## Y-Co-Pd compound Y<sub>5</sub>CoPd<sub>4</sub> (space group P4/mmm, No. 123)
HSE06 hybrid DFT results
theoretical bandgap energy: 0.00 eV

## Ru-Co-Ni-Al compound RuCo<sub>2</sub>NiAl<sub>4</sub> (space group P4/mmm, No. 123)
HSE03 results
theoretical bandgap energy: 0.00 eV

## Mg8SeTe7 (space group Pmm2)
r2SCAN0 results
theoretical bandgap energy: 4.03 eV

## Sc<sub>5</sub>CuSe<sub>6</sub>S<sub>2</sub> (space group R3m, No. 160), +1% biaxial strain in the (0001) plane, other dimensions held
N12-SX results
theoretical bandgap energy: 1.91 eV